DFT-r2SCAN gives YLuNi2Sb2 (yttrium lutetium nickel antimonide) (#115) a CBM effective mass of 0.72 m_0.
PBE+D3(BJ) predicts that a two-dimensional crystal of In2PBr (#31) (1 layer thick) (remark: doubtful: the gap is so narrow that the bands may be inverted) has a CBM effective mass of 0.28 m_0.